Task: estimate the PBE result for PdPt2Te3 (space group Cmc21).
Answer: electronic density of states near the Fermi level (within about 0.4 eV) 0.539 states/eV per atom

Q: What does PBE give for trigonal Mo4Cr2CN5 (space group P3m1, #156)?
A: The electronic density of states near the Fermi level (within about 0.4 eV) is 0.543 states/eV per atom.

Task: estimate the r2SCAN result for orthorhombic Ca2Co2O5 (space group Pbam, #55).
Answer: electronic density of states near the Fermi level (within about 0.4 eV) 0.322 states/eV per atom, spin polarization P close to the Fermi level -50.78 % and highest spin moment of any atom 1.952 Bohr magnetons

Task: estimate the LDA result for HfTaNb4N6 (space group P3m1).
Answer: electronic density of states near the Fermi level (within about 0.4 eV) 0.244 states/eV per atom

Task: estimate the r2SCAN result for orthorhombic MnFe2Pt4Ni5 (space group Pmmm, #47).
Answer: electronic density of states near the Fermi level (within about 0.4 eV) 0.501 states/eV per atom, spin polarization P close to the Fermi level -36.13 % and highest spin moment of any atom 3.851 Bohr magnetons

Q: What does PBEsol give for trigonal Ta3Nb3C2S4 (space group P-3m1, #164)?
A: The electronic density of states near the Fermi level (within about 0.4 eV) is 0.664 states/eV per atom.

Task: estimate the PBEsol result for trigonal WSiC2 (space group P3m1, #156).
Answer: electronic density of states near the Fermi level (within about 0.4 eV) 0.336 states/eV per atom

Task: estimate the LDA result for tetragonal Fe5B2Si (space group I4/mcm, #140) (-2.4% (001) biaxial strain, out-of-plane dimension fixed).
Answer: electronic density of states near the Fermi level (within about 0.4 eV) 0.933 states/eV per atom, spin polarization P close to the Fermi level -38.55 % and highest spin moment of any atom 1.727 Bohr magnetons